At the HSE06 level, a strontium-for-hafnium substitution adjacent to a zirconium-for-hafnium substitution in monoclinic hafnium oxide (charge -1, spin 1/2, about C1 symmetry, nucleus: Zr with 7 O at 1.94 to 2.29 Å, part of the defect, 3.84 Å from the atom with the most spin) (remark: the isotropic part is numerically unsure by about 3 MHz; the isotropic part lacks core polarization) shows a ⁹¹Zr isotropic hyperfine coupling constant of 0.09 MHz.
According to DD-PBE0 on HSE06 geometries, Sr on Hf's site next to Ta on Hf's site in HfZrO4 (space group Pc) (polar orthorhombic phase, Hf and Zr in alternate (001) planes, charge 0, spin 1/2, about C1 symmetry, nucleus: Zr with 7 O at 2.03 to 2.29 Å, 4.01 Å from the atom with the most spin) (remark: this charge is never the stable one; the isotropic part is numerically unsure by about 3 MHz; the isotropic part lacks core polarization) has a ⁹¹Zr isotropic hyperfine coupling constant of -15.9 MHz.
At the HSE06 level, Hf on La's site next to Zr on La's site in hexagonal La2O3 (space group P-3m1) (charge +1, spin 1/2, about Cs symmetry, nucleus: Zr with 5 O at 2.05 to 2.16 Å, part of the defect and with the most spin) (remark: this charge is never the stable one; the isotropic part is numerically unsure by about 3 MHz; the isotropic part lacks core polarization) shows a ⁹¹Zr isotropic hyperfine coupling constant of -4.89 MHz.
At the r2SCAN on HSE06 geometries level, an iridium-for-zirconium substitution in m-zirconia (charge +2, spin 3/2, about C1 symmetry, nucleus: Zr with 7 O at 2.03 to 2.42 Å, 3.4 Å from the atom with the most spin) (remark: hardly checked against measurements for such a metal; the isotropic part is numerically unsure by about 3 MHz; the isotropic part lacks core polarization; in a test radical the isotropic part was over 25% off the all-electron value) shows a ⁹¹Zr isotropic hyperfine coupling constant of -4.26 MHz.